At the DFT-PBEsol level, a (010) surface slab of Ag5Sn (about 9 Å thick ({110} on the underlying cubic axes), with In for the outermost Ag) shows an average nearest-neighbor distance ⟨d_NN⟩ of 2.889 Å, a thickness excluding van der Waals radii of 8.039 Å and a first-neighbor distance from a substitutional site to the film's host atoms of 3.053 Å.

According to DFT-PBEsol, the (100) surface of YFeSi (P4/nmm) (10.0 Å film) has an average nearest-neighbor distance ⟨d_NN⟩ of 2.439 Å, a distance between the top and bottom atomic planes of the slab of 8.032 Å and a min. internuclear distance of 2.280 Å.

According to DFT-r2SCAN, a (010)-oriented MoPt2-type WPt2 surface (5.9 Å film) has an average nearest-neighbor distance ⟨d_NN⟩ of 2.721 Å, a distance between the top and bottom atomic planes of the slab of 3.861 Å and a min. internuclear distance of 2.679 Å.

According to DFT-r2SCAN, a (001)-oriented Ti2NbPt3 surface (Imma) (17.7 Å film) has an average nearest-neighbor distance ⟨d_NN⟩ of 2.751 Å, a distance between the top and bottom atomic planes of the slab of 16.07 Å and a min. internuclear distance of 2.706 Å.

According to DFT-PBEsol, a (11-20) surface slab of BaCu2Al (about 13 Å thick (on the ordered crystal's own axes), with La for the outermost Ba) has an average nearest-neighbor distance ⟨d_NN⟩ of 2.631 Å, a thickness excluding van der Waals radii of 10.58 Å and a first-neighbor distance from a substitutional site to the film's host atoms of 3.025 Å.

At the DFT-HSE06 level, the (010) surface of Cd3Zn2S3Te2 (Cm) (6.3 Å film) shows an average nearest-neighbor distance ⟨d_NN⟩ of 2.446 Å, a distance between the top and bottom atomic planes of the slab of 4.955 Å and a min. internuclear distance of 2.265 Å.

According to DFT-r2SCAN, the (010) surface of Na2PtS2 (Immm) (9.9 Å film) has an average nearest-neighbor distance ⟨d_NN⟩ of 2.537 Å, a distance between the top and bottom atomic planes of the slab of 9.640 Å and a min. internuclear distance of 2.336 Å.

At the DFT-r2SCAN level, a (110)-oriented NiBi2 surface (Pa-3) (9.2 Å film) shows an average nearest-neighbor distance ⟨d_NN⟩ of 2.650 Å, a distance between the top and bottom atomic planes of the slab of 8.069 Å and a min. internuclear distance of 2.565 Å.

At the DFT-HSE06 level, the (111) surface of Cs2PoI6 (Fm-3m) (6.8 Å film) shows an average nearest-neighbor distance ⟨d_NN⟩ of 3.214 Å, a distance between the top and bottom atomic planes of the slab of 3.468 Å and a min. internuclear distance of 2.996 Å.

At the DFT-r2SCAN level, the (110) surface of half-Heusler TiRhSb (F-43m) (6.4 Å film) shows an average nearest-neighbor distance ⟨d_NN⟩ of 2.561 Å, a distance between the top and bottom atomic planes of the slab of 4.725 Å and a min. internuclear distance of 2.449 Å.

At the DFT-PBEsol level, a (100) surface slab of Pt5Ag6 (about 9 Å thick ({211} on the underlying cubic axes), with Pd for the outermost Pt) shows an average nearest-neighbor distance ⟨d_NN⟩ of 2.732 Å, a thickness excluding van der Waals radii of 8.004 Å and a first-neighbor distance from a substitutional site to the film's host atoms of 2.716 Å.

According to DFT-r2SCAN, a (10-10)-oriented SrRh2Zn surface (R-3m) (7.6 Å film) has an average nearest-neighbor distance ⟨d_NN⟩ of 2.567 Å, a distance between the top and bottom atomic planes of the slab of 6.353 Å and a min. internuclear distance of 2.408 Å.

At the DFT-PBEsol level, a (100)-oriented TbIr2B2 surface (Fddd) (8.7 Å film) shows an average nearest-neighbor distance ⟨d_NN⟩ of 2.193 Å, a distance between the top and bottom atomic planes of the slab of 7.064 Å and a min. internuclear distance of 1.980 Å.

According to DFT-r2SCAN, HfZr2Pt3Al3 (Amm2) (remark: doubtful: the cells may differ in a second way, such as a distortion that only some of them made, so their differences needn't come from the stated change) has an average nearest-neighbor distance ⟨d_NN⟩ of 2.664 Å, a unit-cell parameter a of 3.987 Å, a unit cell dimension b of 11.67 Å, a cell length c of 6.798 Å and a mean bond length at the Hf site for 11-fold coordination of 2.985 Å.

At the DFT-PBEsol level, the (110) surface of MnRh5In4 (P4/mmm) (6.7 Å film) shows an average nearest-neighbor distance ⟨d_NN⟩ of 2.648 Å, a distance between the top and bottom atomic planes of the slab of 4.800 Å and a min. internuclear distance of 2.482 Å.

At the DFT-HSE06 level, a (010)-oriented PbCd3S4 surface (Cm) (10.5 Å film) shows an average nearest-neighbor distance ⟨d_NN⟩ of 2.526 Å, a distance between the top and bottom atomic planes of the slab of 9.441 Å and a min. internuclear distance of 2.442 Å.

At the DFT-r2SCAN level, the (110) surface of YSc2InN4 (Imma) (11.5 Å film) shows an average nearest-neighbor distance ⟨d_NN⟩ of 2.254 Å, a distance between the top and bottom atomic planes of the slab of 9.498 Å and a min. internuclear distance of 2.151 Å.

According to DFT-r2SCAN, a (100)-oriented Ni2AuIn surface (I-4m2) (7.6 Å film) has an average nearest-neighbor distance ⟨d_NN⟩ of 2.597 Å, a distance between the top and bottom atomic planes of the slab of 6.147 Å and a min. internuclear distance of 2.541 Å.

At the DFT-r2SCAN level, a (11-20)-oriented CoCu3In6 surface (P3m1) (6.7 Å film) shows an average nearest-neighbor distance ⟨d_NN⟩ of 2.630 Å, a distance between the top and bottom atomic planes of the slab of 5.034 Å and a min. internuclear distance of 2.537 Å.

According to DFT-HSE06, a (11-20)-oriented BiGaTeO6 surface (P312) (7.8 Å film) has an average nearest-neighbor distance ⟨d_NN⟩ of 1.914 Å, a distance between the top and bottom atomic planes of the slab of 7.111 Å and a min. internuclear distance of 1.827 Å.

At the DFT-r2SCAN level, the (11-20) surface of Ru2PtAg (R3m) (6.8 Å film) shows an average nearest-neighbor distance ⟨d_NN⟩ of 2.590 Å, a distance between the top and bottom atomic planes of the slab of 5.778 Å and a min. internuclear distance of 2.464 Å.

According to DFT-r2SCAN, a (11-20)-oriented ZrTiC2 surface (R-3m) (9.5 Å film) has an average nearest-neighbor distance ⟨d_NN⟩ of 2.112 Å, a distance between the top and bottom atomic planes of the slab of 7.966 Å and a min. internuclear distance of 2.035 Å.

At the DFT-r2SCAN level, a (110)-oriented SrCuMnSe3 surface (Cmcm) (7.5 Å film) shows an average nearest-neighbor distance ⟨d_NN⟩ of 2.500 Å, a distance between the top and bottom atomic planes of the slab of 6.924 Å and a min. internuclear distance of 2.289 Å.

At the DFT-r2SCAN level, a (11-20)-oriented RuIrNi2Al4 surface (R-3m) (6.2 Å film) shows an average nearest-neighbor distance ⟨d_NN⟩ of 2.494 Å, a distance between the top and bottom atomic planes of the slab of 4.312 Å and a min. internuclear distance of 2.434 Å.